Simulation summary

At the r²SCAN level, La2ThScNi2 (Pmm2) shows a modulus of rigidity (G) of 10 GPa and a Young's modulus of 27 GPa.